{"formula": "antiferroelectric KCN", "case": "shear strain of +2.25% between the [001] and [100] directions", "xc": "r²SCAN", "strain-induced change in total energy [meV/atom]": 0.151, "σ_shear [GPa]": 0.100}
{"formula": "RbHS", "sg": "Cmcm", "case": "-2% biaxial strain in the (001) plane", "xc": "r²SCAN+D3(BJ)", "strain-induced change in total energy [meV/atom]": 1.499, "average in-plane normal stress (+ tensile, − compressive) [GPa]": -0.491}
{"formula": "rhombohedral BaMgS2O8", "sg": "R-3", "case": "(10-10) in-plane biaxial strain of +2.4%, no out-of-plane cell relaxation", "xc": "PBEsol", "strain-induced change in total energy [meV/atom]": 5.331, "average in-plane normal stress (+ tensile, − compressive) [GPa]": 2.639}
{"formula": "tetragonal SiS2", "case": "(001)-plane biaxial strain: +0.8%", "xc": "MS-PBEl", "strain-induced change in total energy [meV/atom]": 0.194, "average in-plane normal stress (+ tensile, − compressive) [GPa]": 0.214}
{"formula": "CuAu-ordered CuInSe2", "case": "(001)-plane biaxial strain: +1.5%", "xc": "rSCAN", "strain-induced change in total energy [meV/atom]": 1.983, "average in-plane normal stress (+ tensile, − compressive) [GPa]": 0.949}
{"formula": "NaCl-type BaO", "case": "(110)-plane biaxial strain: -0.5%", "xc": "PBEsol", "strain-induced change in total energy [meV/atom]": 0.494, "average in-plane normal stress (+ tensile, − compressive) [GPa]": -0.703}
{"formula": "trigonal lanthanum copper indium oxide LaCu2InO4", "sg": "P-3m1", "case": "(0001)-plane biaxial strain: -3%", "xc": "r²SCAN+rVV10", "strain-induced change in total energy [meV/atom]": 14.43, "average in-plane normal stress (+ tensile, − compressive) [GPa]": -4.982}
{"formula": "rhombohedral TiSiC2", "sg": "R3m", "case": "(0001) in-plane biaxial strain of +2%, no out-of-plane cell relaxation", "xc": "SCAN+rVV10", "strain-induced change in total energy [meV/atom]": 13.02, "average in-plane normal stress (+ tensile, − compressive) [GPa]": 8.659}
{"formula": "tetragonal potassium thallium vanadium selenide K2TlVSe4", "sg": "I-42m", "case": "-1% [001] uniaxial strain", "xc": "PBEsol", "strain-induced change in total energy [meV/atom]": 0.527, "uniaxial stress (+ tensile, − compressive) [GPa]": -0.580}
{"formula": "monoclinic TaMo5 intermetallic", "sg": "P2/m", "case": "-1% [100] uniaxial strain", "xc": "EAM (force field)", "strain-induced change in total energy [meV/atom]": 1.466, "uniaxial stress (+ tensile, − compressive) [GPa]": -2.951}
{"formula": "Dy2CuAu", "sg": "Fm-3m", "case": "+3% shear strain between [110] and [001]", "xc": "SevenNet-l3i5 (machine-learned potential)", "strain-induced change in total energy [meV/atom]": 1.543, "σ_shear [GPa]": 0.742}
{"formula": "trigonal Rh2In3 intermetallic", "sg": "P-3m1", "case": "-0.8% [0001] uniaxial strain", "xc": "PET-OMat-S (machine-learned potential)", "strain-induced change in total energy [meV/atom]": 0.581, "uniaxial stress (+ tensile, − compressive) [GPa]": -1.215}
{"formula": "cubic rubidium magnesium chloride RbMgCl3", "sg": "Pm-3m", "case": "(110) in-plane biaxial strain of +1%, no out-of-plane cell relaxation", "xc": "r²SCAN+D4", "strain-induced change in total energy [meV/atom]": 1.342, "average in-plane normal stress (+ tensile, − compressive) [GPa]": 0.844}
{"formula": "monoclinic Rb2OsO2F4", "sg": "C2/m", "case": "shear strain of +0.75% between the [010] and [100] directions", "xc": "PBEsol", "strain-induced change in total energy [meV/atom]": 0.043, "σ_shear [GPa]": 0.111}
{"formula": "rhombohedral Ba2SrH3O3Br3", "sg": "R3", "case": "-1% [11-20] uniaxial strain", "xc": "PBEsol", "strain-induced change in total energy [meV/atom]": 0.230, "uniaxial stress (+ tensile, − compressive) [GPa]": -0.356}
{"formula": "tetragonal indium gallium telluride InGaTe2", "sg": "I4/mcm", "case": "-1.5% [100] uniaxial strain, lateral dimensions fixed", "xc": "MACE-MPA-0 (machine-learned potential)", "strain-induced change in total energy [meV/atom]": 0.760, "uniaxial stress (+ tensile, − compressive) [GPa]": -0.528}
{"formula": "monoclinic In2TeSe", "sg": "Cm", "case": "+3% [010] uniaxial strain", "xc": "MACE-MPA-0+D3(BJ) (machine-learned potential)", "remark": "doubtful: it relaxed to a cell whose proportions differ from the given one's by over 8%", "strain-induced change in total energy [meV/atom]": 2.761, "uniaxial stress (+ tensile, − compressive) [GPa]": 0.998}
{"formula": "Cu2ScAlSe4", "sg": "I-42m", "case": "+1% biaxial strain in the (001) plane", "xc": "PET-MAD-S 1.6 (machine-learned potential)", "strain-induced change in total energy [meV/atom]": 0.862, "average in-plane normal stress (+ tensile, − compressive) [GPa]": 0.601}
{"formula": "Ga6P2AsSb3", "sg": "P3m1", "case": "+3.6% uniaxial strain along [0001], other dimensions held", "xc": "PET-MAD-S 1.6 (machine-learned potential)", "strain-induced change in total energy [meV/atom]": 11.74, "uniaxial stress (+ tensile, − compressive) [GPa]": 4.091}
{"formula": "rhombohedral magnesium aluminum titanium oxide MgAl2TiO6", "sg": "R3", "case": "-3.6% [0001] uniaxial strain", "xc": "rigid-ion Morse (force field)", "strain-induced change in total energy [meV/atom]": 12.81, "uniaxial stress (+ tensile, − compressive) [GPa]": -12.07}
{"formula": "wurtzite BeO", "sg": "P6_3mc", "case": "shear strain of +2.25% between the [1-100] and [11-20] directions", "xc": "r²SCAN", "strain-induced change in total energy [meV/atom]": 1.820, "σ_shear [GPa]": 3.785}
{"formula": "hexagonal scandium gold oxide ScAuO2", "sg": "P6_3/mmc", "case": "(0001)-plane biaxial strain: +1%", "xc": "PET-OMat-S (machine-learned potential)", "strain-induced change in total energy [meV/atom]": 1.552, "average in-plane normal stress (+ tensile, − compressive) [GPa]": 1.774}
{"formula": "SrSbBiO6", "sg": "P312", "case": "-3% uniaxial strain along [11-20]", "xc": "PBEsol", "strain-induced change in total energy [meV/atom]": 5.431, "uniaxial stress (+ tensile, − compressive) [GPa]": -3.661}
{"formula": "tetragonal AlBN2", "sg": "P-4m2", "case": "shear strain of +2.25% between the [100] and [001] directions", "xc": "PBEsol", "strain-induced change in total energy [meV/atom]": 2.701, "σ_shear [GPa]": 4.766}